LaNi₂Si₂ in I4/mmm, #139, geometry optimized at the r²SCAN level / r²SCAN + Boltzmann transport with a constant mean free path (remark: this method missed its lab check; the bands' parts of the mean Hall coefficient nearly cancel, so unequal scattering could change even its sign) / single-band carrier concentration at 295 K from the absolute value of the mean R_H: 9.90 ×10²² cm⁻³ / Hall mobility at 295 K divided by the mean free path in nm: 0.551 cm²/Vs
SrZn5 in Pnma, r2SCAN structure, axes b < c < a / LAK + Boltzmann transport with a constant mean free path (remark: the same calculation in r2SCAN missed its lab check) / single-band carrier concentration at 295 K from the absolute value of the mean R_H: 1.54 ×10²² cm⁻³ / Hall mobility at 295 K divided by the mean free path in nm: 2.00 cm²/Vs
BaCd₂Pt in Cmcm, #63, relaxed using the r2SCAN functional, a the shortest axis and b the longest / LAK + Boltzmann transport with a constant mean free path (remark: the same calculation in r2SCAN missed its lab check; so anisotropic that a polycrystal's value can lie far from the mean) / single-band carrier concentration at 295 K from the absolute value of the mean R_H: 4.20 ×10²² cm⁻³ / Hall mobility at 295 K divided by the mean free path in nm: 0.756 cm²/Vs
ditantalum silicide in I4/mcm, #140, geometry optimized at the r²SCAN level / PBEsol + Boltzmann transport with a constant mean free path (remark: the same calculation in r2SCAN missed its lab check) / single-band carrier concentration at 295 K from the absolute value of the mean R_H: 1.68 ×10²² cm⁻³ / Hall mobility at 295 K divided by the mean free path in nm: 2.14 cm²/Vs
NiScSn in P-62m, #189, geometry optimized at the r²SCAN level / r²SCAN + Boltzmann transport with a constant mean free path (remark: this method missed its lab check; so anisotropic that a polycrystal's value can lie far from the mean) / single-band carrier concentration at 295 K from the absolute value of the mean R_H: 0.361 ×10²² cm⁻³
Li2Sb in P-62c, r2SCAN structure / LAK + Boltzmann transport with a constant mean free path (remark: the same calculation in r2SCAN missed its lab check; may not be converged; so anisotropic that a polycrystal's value can lie far from the mean) / single-band carrier concentration at 295 K from the absolute value of the mean R_H: 0.572 ×10²² cm⁻³ / Hall mobility at 295 K divided by the mean free path in nm: 1.86 cm²/Vs
GeOsTi in Ima2, #46, r²SCAN meta-GGA geometry, axes labelled b, a, c from longest to shortest / r²SCAN with spin–orbit coupling + Boltzmann transport with a constant mean free path (remark: the same calculation in r2SCAN missed its lab check; the mean Hall coefficient's sign depends on the scattering that is assumed; so anisotropic that a polycrystal's value can lie far from the mean) / single-band carrier concentration at 295 K from the absolute value of the mean R_H: 3.83 ×10²² cm⁻³ / Hall mobility at 295 K divided by the mean free path in nm: 0.330 cm²/Vs
B2 CaPd, geometry optimized at the r²SCAN level / r²SCAN + Boltzmann transport with a constant mean free path (remark: this method missed its lab check; the bands' parts of the mean Hall coefficient nearly cancel, so unequal scattering could change even its sign) / single-band carrier concentration at 295 K from the absolute value of the mean R_H: 5.67 ×10²² cm⁻³ / Hall mobility at 295 K divided by the mean free path in nm: 0.643 cm²/Vs
Cu3Au-type HfIr₃, geometry optimized at the r²SCAN level / HSE06 + Boltzmann transport with a constant mean free path (remark: the same calculation in r2SCAN missed its lab check) / single-band carrier concentration at 295 K from the absolute value of the mean R_H: 2.71 ×10²² cm⁻³ / Hall mobility at 295 K divided by the mean free path in nm: 2.40 cm²/Vs
niobium tetratelluride in P4/mcc, #124, geometry optimized at the r²SCAN level / PBEsol + Boltzmann transport with a constant mean free path (remark: the same calculation in r2SCAN missed its lab check; without dispersion, so weakly bound layers or chains may lie too far apart; so anisotropic that a polycrystal's value can lie far from the mean) / single-band carrier concentration at 295 K from the absolute value of the mean R_H: 0.375 ×10²² cm⁻³ / Hall mobility at 295 K divided by the mean free path in nm: 3.90 cm²/Vs
Ba₃Cd₂Sb₄ in C2/m, #12, relaxed using the r2SCAN functional, b the shortest axis and a the longest / HSE06 + Boltzmann transport with a constant mean free path (remark: the same calculation in r2SCAN missed its lab check; without dispersion, so weakly bound layers or chains may lie too far apart; its Fermi surface is small, so slight doping could change this greatly; this method found a gap on its coarse mesh, which may be false; so anisotropic that a polycrystal's value can lie far from the mean) / single-band carrier concentration at 295 K from the absolute value of the mean R_H: 0.0264 ×10²² cm⁻³ / Hall mobility at 295 K divided by the mean free path in nm: 7.30 cm²/Vs
AsCdPt₅ in P4/mmm, #123, geometry optimized at the r²SCAN level / LAK + Boltzmann transport with a constant mean free path (remark: the same calculation in r2SCAN missed its lab check) / single-band carrier concentration at 295 K from the absolute value of the mean R_H: 1.17 ×10²² cm⁻³ / Hall mobility at 295 K divided by the mean free path in nm: 3.38 cm²/Vs
CaAu4Cd2 in I4/mmm, r2SCAN structure / r²SCAN + Boltzmann transport with a constant mean free path (remark: this method missed its lab check; the bands' parts of the mean Hall coefficient nearly cancel, so unequal scattering could change even its sign) / single-band carrier concentration at 295 K from the absolute value of the mean R_H: 13.6 ×10²² cm⁻³ / Hall mobility at 295 K divided by the mean free path in nm: 0.290 cm²/Vs
H₄Li₄Rh in I4/m, #87, geometry optimized at the r²SCAN level / r²SCAN + Boltzmann transport with a constant mean free path (remark: this method missed its lab check) / single-band carrier concentration at 295 K from the absolute value of the mean R_H: 1.88 ×10²² cm⁻³ / Hall mobility at 295 K divided by the mean free path in nm: 1.63 cm²/Vs
CaCuIn₂ in Cmcm, #63, relaxed using the r2SCAN functional, a the shortest axis and b the longest / r²SCAN with spin–orbit coupling + Boltzmann transport with a constant mean free path (remark: the same calculation in r2SCAN missed its lab check) / single-band carrier concentration at 295 K from the absolute value of the mean R_H: 9.17 ×10²² cm⁻³ / Hall mobility at 295 K divided by the mean free path in nm: 0.345 cm²/Vs
Al₅Mo in P6₃22, #182, geometry optimized at the r²SCAN level / r²SCAN with spin–orbit coupling + Boltzmann transport with a constant mean free path (remark: the same calculation in r2SCAN missed its lab check) / single-band carrier concentration at 295 K from the absolute value of the mean R_H: 1.53 ×10²² cm⁻³ / Hall mobility at 295 K divided by the mean free path in nm: 1.61 cm²/Vs
Ga₃Zr₂ in Fdd2, #43, r²SCAN meta-GGA geometry, axes labelled b, a, c from longest to shortest / LAK + Boltzmann transport with a constant mean free path (remark: the same calculation in r2SCAN missed its lab check) / single-band carrier concentration at 295 K from the absolute value of the mean R_H: 1.37 ×10²² cm⁻³ / Hall mobility at 295 K divided by the mean free path in nm: 2.35 cm²/Vs
Al₃Os₂ in I4/mmm, #139, geometry optimized at the r²SCAN level / PBEsol + Boltzmann transport with a constant mean free path (remark: the same calculation in r2SCAN missed its lab check; so anisotropic that a polycrystal's value can lie far from the mean) / single-band carrier concentration at 295 K from the absolute value of the mean R_H: 2.00 ×10²² cm⁻³ / Hall mobility at 295 K divided by the mean free path in nm: 2.04 cm²/Vs
Cu₂LaMg in P6₃/mmc, #194, geometry optimized at the r²SCAN level / PBEsol + Boltzmann transport with a constant mean free path (remark: the same calculation in r2SCAN missed its lab check; so anisotropic that a polycrystal's value can lie far from the mean) / single-band carrier concentration at 295 K from the absolute value of the mean R_H: 3.30 ×10²² cm⁻³ / Hall mobility at 295 K divided by the mean free path in nm: 1.49 cm²/Vs
Ca2Pd3Ge in R-3m, r2SCAN structure / HSE06 + Boltzmann transport with a constant mean free path (remark: the same calculation in r2SCAN missed its lab check) / single-band carrier concentration at 295 K from the absolute value of the mean R_H: 12.5 ×10²² cm⁻³ / Hall mobility at 295 K divided by the mean free path in nm: 0.189 cm²/Vs
Ni₂SnY₂ in Immm, #71, r2SCAN-optimized geometry with lattice parameters a < b < c / HSE06 + Boltzmann transport with a constant mean free path (remark: the same calculation in r2SCAN missed its lab check) / single-band carrier concentration at 295 K from the absolute value of the mean R_H: 2.70 ×10²² cm⁻³ / Hall mobility at 295 K divided by the mean free path in nm: 1.28 cm²/Vs
Lu4Ni13C4 in Cmmm, r2SCAN structure, axes c < a < b / r²SCAN + Boltzmann transport with a constant mean free path (remark: this method missed its lab check; the bands' parts of the mean Hall coefficient nearly cancel, so unequal scattering could change even its sign) / single-band carrier concentration at 295 K from the absolute value of the mean R_H: 8.62 ×10²² cm⁻³ / Hall mobility at 295 K divided by the mean free path in nm: 0.290 cm²/Vs
NbIr3 in Pm-3m, r2SCAN structure / r²SCAN with spin–orbit coupling + Boltzmann transport with a constant mean free path (remark: the same calculation in r2SCAN missed its lab check) / single-band carrier concentration at 295 K from the absolute value of the mean R_H: 9.09 ×10²² cm⁻³ / Hall mobility at 295 K divided by the mean free path in nm: 0.515 cm²/Vs
ditungsten nitride in I4₁/amd, #141, geometry optimized at the r²SCAN level / r²SCAN + Boltzmann transport with a constant mean free path (remark: this method missed its lab check; the lattice has imaginary phonons at 295 K in one or more functionals) / single-band carrier concentration at 295 K from the absolute value of the mean R_H: 3.24 ×10²² cm⁻³ / Hall mobility at 295 K divided by the mean free path in nm: 2.19 cm²/Vs